## tin hypothiodiphosphate (R-3)
r2SCAN with spin–orbit coupling results
Seebeck coefficient S_a of the undoped material at 900 K: -158 uV/K
intrinsic S_cc(900 K): 950 uV/K

## AuO (C2/c)
r2SCAN with spin–orbit coupling results
remark: The undoped crystal's own electrons and holes change the coefficient by 10 μV/K or more up to 10²⁰ per cm³ at 300 K, up to 10²¹ at 600 K and up to 10²¹ at 900 K, and the second set's often at heavier doping and lower temperature too. Those values, of which some even have their sign reversed, hang on the overlap, and on giving electrons and holes the same relaxation time. r2SCAN can close a real gap. HSE06 gives these bands a gap of 0.08 eV
Seebeck coefficient at zero doping and T = 300 K: -4 uV/K
Seebeck coefficient at zero doping and T = 600 K: -5 uV/K
Seebeck coefficient at zero doping and T = 900 K: -5 uV/K

## TlTmSe2 (R-3m)
hybrid DFT (HSE06) results
Seebeck coefficient S_a of the undoped material at 900 K: 183 uV/K
intrinsic S_cc(900 K): 516 uV/K

## Tl2SnAs2S6 (P-3)
HSE06 with spin–orbit coupling results
Seebeck coefficient at zero doping and T = 900 K: -406 uV/K

## HoBi₂O₄Cl (P4/mmm)
r2SCAN with spin–orbit coupling results
Seebeck coefficient at zero doping and T = 900 K: -622 uV/K

## Pd2Sb (Cmc21)
HSE06 with spin–orbit coupling results
Seebeck coefficient S_a of the undoped material at 300 K: -2 uV/K
Seebeck coefficient S_a of the undoped material at 600 K: 0 uV/K
Seebeck coefficient S_a of the undoped material at 900 K: 5 uV/K
Seebeck tensor component S_bb at 300 K without doping: 1 uV/K
Seebeck tensor component S_bb at 600 K without doping: 6 uV/K
Seebeck tensor component S_bb at 900 K without doping: 14 uV/K

## Ca₅Al₂P₆ (Pbam)
HSE06 with spin–orbit coupling results
Seebeck coefficient at zero doping and T = 600 K: -140 uV/K
Seebeck coefficient at zero doping and T = 900 K: -65 uV/K

## SrGa2As2 (P2/m)
HSE06 with spin–orbit coupling results
Seebeck coefficient S of the undoped material in its most conductive direction at 600 K: -556 uV/K
Seebeck coefficient S of the undoped material in its most conductive direction at 900 K: -397 uV/K
thermoelectric power of the undoped crystal along its second-best conducting axis at 600 K: 95 uV/K
thermoelectric power of the undoped crystal along its second-best conducting axis at 900 K: 189 uV/K
thermopower S at 600 K (undoped, direction of third-highest electrical conductivity): -536 uV/K
thermopower S at 900 K (undoped, direction of third-highest electrical conductivity): -450 uV/K

## SrTe₂ (I4/mcm)
HSE06 with spin–orbit coupling results
Seebeck coefficient S_a of the undoped material at 600 K: -27 uV/K
Seebeck coefficient S_a of the undoped material at 900 K: -32 uV/K
intrinsic S_cc(600 K): 210 uV/K
intrinsic S_cc(900 K): 174 uV/K

## IrSbSe₄ (C2/m)
HSE06 with spin–orbit coupling results
Seebeck coefficient at zero doping and T = 600 K: 182 uV/K
Seebeck coefficient at zero doping and T = 900 K: 119 uV/K

## TaNiP (Pnma)
r2SCAN with spin–orbit coupling results
remark: The undoped crystal's own electrons and holes change the coefficient by 10 μV/K or more up to 10²¹ per cm³ at 300 K, up to 10²¹ at 600 K and up to 10²¹ at 900 K, and the second set's often at heavier doping and lower temperature too. Those values hang on the overlap, and on giving electrons and holes the same relaxation time. r2SCAN can close a real gap. HSE06 gives these bands no gap
Seebeck coefficient S_a of the undoped material at 300 K: 8 uV/K
Seebeck coefficient S_a of the undoped material at 600 K: -1 uV/K
Seebeck coefficient S_a of the undoped material at 900 K: -5 uV/K
Seebeck tensor component S_bb at 300 K without doping: 9 uV/K
Seebeck tensor component S_bb at 600 K without doping: -5 uV/K
Seebeck tensor component S_bb at 900 K without doping: -11 uV/K

## Mg₆Ge₂Si (Immm)
HSE06 with spin–orbit coupling results
Seebeck coefficient at zero doping and T = 300 K: -199 uV/K
Seebeck coefficient at zero doping and T = 600 K: -76 uV/K
Seebeck coefficient at zero doping and T = 900 K: -46 uV/K